| Compound | Symmetry | System | Method | Remark | Lowest phonon frequency (over a small supercell's wavevectors without the translations, negative if imaginary, at 22.5% tensile strain) [THz] | Lowest phonon frequency (over a small supercell's wavevectors without the translations, negative if imaginary, at 25% tensile strain) [THz] | Lowest phonon frequency (over a small supercell's wavevectors without the translations, negative if imaginary, at 37.5% tensile strain) [THz] |
|---|---|---|---|---|---|---|---|
| cubic zirconium mononitride | Fm-3m | uniaxial tension along [111] superimposed on a constant hydrostatic pressure of 8 GPa, other stress components relaxed, stress and strain relative to the hydrostatic state | DFT (r2SCAN) | past the first instability in r2SCAN | -2.78 | -5.01 | -11.13 |